DFT results

| formula | space group | method | E_f [eV atom⁻¹] |
|---|---|---|---|
| Sr₆Pb₂SnSe₉ | Cm | r²SCAN+rVV10 | -1.78 |
| PrMgPdZn3 | Amm2 | r2SCAN | -0.47 |
| PaBC | Cmcm | r2SCAN | -0.72 |
| ThTe₂Br₂ | C2/m | r²SCAN+rVV10 | -1.43 |
| Ba₃O₂(O₂) | Imm2 | r2SCAN | -2.46 |
| rubidium aluminate (RbAlO₂) | Fd-3m | r2SCAN | -2.77 |
| K₄GeSe₄ | P-43n | r²SCAN+rVV10 | -1.19 |
| Pt3CuAl8 | I4/mmm | LDA | -0.73 |
| TlPbSe₂ | Cmmm | r2SCAN | -0.50 |
| RbB₂F₇ | C2 | r²SCAN+rVV10 | -3.16 |
| Zr₂N₂IBr | Pmm2 | r²SCAN+D4 | -1.79 |
| Cs₂GeP₂O₇ | Pba2 | r2SCAN | -2.22 |
| YbCoSi₃ | I4mm | r2SCAN | -0.56 |
| MgAg₃ | P6₃/mmc | r2SCAN | -0.13 |
| TlAu(SeO₄)₂ | C2/m | r²SCAN+rVV10 | -0.62 |
| RbInS₂ | I-42d | r²SCAN+rVV10 | -1.13 |
| strontium pyrotantalate (Sr₂Ta₂O₇) | Cmc2₁ | r2SCAN | -3.33 |
| NaSi₂BO₆ | P1 | r2SCAN | -2.76 |
| Re₃AlSi₃B₂ | Amm2 | r2SCAN | -0.08 |
| CaPtN | Pmmm | r²SCAN+rVV10 | -0.84 |
| Na2Be3O4 | R32 | r2SCAN | -2.42 |
| InGaS₃ | P-3m1 | r²SCAN+rVV10 | -0.77 |
| Ni₂FeSbO₆ | R-3 | r²SCAN+U | -1.46 |
| LuZr₂N | R3m | r²SCAN+rVV10 | -1.00 |
| RbHfF₅ | Cmcm | r2SCAN | -3.82 |
| CaIn2Sn | P4/mmm | r2SCAN | -0.41 |
| KCu2Si2 | I4/mmm | r2SCAN | 0.08 |
| LiTlCdO3 | Imm2 | r2SCAN | -1.24 |
| Li2B5N5(BH4)2 | P1 | r²SCAN+rVV10 | -0.82 |
| Ac₂Hf₃O₉ | Imm2 | r2SCAN | -3.74 |
| LiSnF₃ | R3m | r2SCAN | -2.70 |
| NaTaB₂O₆ | Pna2₁ | r2SCAN | -2.71 |